| Crystal | Method | Remark | Result |
|---|---|---|---|
| Au(111) on top of CdF₂(111) | r²SCAN+rVV10 | this method failed a lab check: a work of adhesion's change between two substrates | work of separation 0.620 J/m²; work of adhesion (at most twice the metal's surface energy) 0.624 J/m²; contact angle 119 degrees |
| Sc₂Si₂O₇(110)/InGaAs₂(100) [zincblende (110)] | r²SCAN+rVV10 | - | work of separation 0.475 J/m²; shortest distance across 2.25 Å; interface dipole -0.399 eV |
| AlWO₄(20-1)/cubic CdS(110) | r²SCAN+rVV10 | - | work of separation 0.361 J/m²; shortest distance across 2.38 Å; interface dipole -0.372 eV |
| HfC(100)/cubic CuI(100) interface, lattice match 2 | r²SCAN+rVV10 with HSE06 band edges | this method failed a lab check: a barrier's change between two metals on one substrate | electron barrier 1.93 eV; hole barrier 0.623 eV |
| ZrC(100)/ErAuSn(100) interface | r²SCAN+rVV10 with HSE06 band edges | this method failed a lab check: a barrier's change between two metals on one substrate; 4f levels left out | electron barrier 0.214 eV; hole barrier -0.187 eV |
| interface between Ru and InGaP₂(001) | r2SCAN meta-GGA | - | interface energy 0.632 J/m² |
| Cu₃W gate electrode on a-ZrO₂ | r2SCAN meta-GGA | a learned potential made the glass | work function of the parted electrode 4.16 eV; unrelaxed work of separation 1.45 J/m² |
| Cd0.25Mg0.75Se/Hg0.25Mg0.75Se on Hg0.25Mg0.75Se(001) | HSE06 with spin–orbit coupling | - | electron barrier from the first layer into the second -0.454 eV; calculated second layer's gap 2.11 eV |
| Ga(111)/cubic GeTe(110) | r²SCAN+rVV10 | this method failed a lab check: work of separation | work of separation 0.963 J/m² |
| SrTiO₃(100)/WS₂(0001) | r²SCAN+rVV10 | - | work of separation 0.467 J/m²; shortest distance across 2.83 Å; interface dipole 0.236 eV |
| I41/amd TaBO4(100) on P-4m2 InGaP2(100) [zincblende (110)] | r²SCAN+rVV10 | - | work of separation 1.41 J/m²; shortest distance across 2.12 Å; interface dipole 0.234 eV |
| BN on BiOI | r²SCAN+rVV10 with HSE06 band edges | this method failed a lab check: barrier for holes | hole barrier from the lower sheet into the upper -0.0833 eV |